Calculated properties

Crystal, Space group, Case, Method, Result
Sr2Pt3Zn4Sn, P-4m2, -, r2SCAN meta-GGA, enthalpy of formation -0.67 eV/atom
SrLaCoRuO6, Pc, Mössbauer hyperfine parameters of 99Ru, r2SCAN meta-GGA, isomer shift at Ru nuclei with respect to a metallic Ru absorber -0.01 mm/s; quadrupole coupling eQV_zz at the Ru site 0.12 mm/s; electric field gradient (EFG) Vzz at ruthenium nuclei 1.57 ×10²¹ V/m²; Ru quadrupolar asymmetry parameter ηQ 0.17